DFT results

gaseous HfMeF⁻, doublet, anion of: fluoro(methyl)hafnium by ωB97X-D3(BJ) => Hf-C distance 2.250 Å, Hf-F distance 1.958 Å, C-Hf-F angle 134 degrees
gaseous Hf(vinyl)(OMe)3 by PBE0-D3(BJ) => Hf-C distance (centre to ligand) 2.218 Å, Hf-O distance (centre to ligand) 1.909 Å, intrinsic atomic orbital charge on the central Hf 1.52 e, Bader charge on the central Hf 2.58 e